a shorted capacitor of tetragonal (P4mm) KNbO3 (001) between Co-ended CoAl(001) electrodes, 16 cation planes thick, ending in NbO2 below and KO above, CsCl-type CoAl strained to fit the film, abrupt single-domain model, polarized toward the top interface, at the interface that the polarization points away from / r2SCAN+rVV10 (remark: not checked against measurements) / areal density of contacts from the film's Nb to the electrode's Al: 6.3 per nm² / shortest length of contacts from the film's Nb to the electrode's Al: 3.25 Å / mean length of contacts from the film's Nb to the electrode's Al: 3.25 Å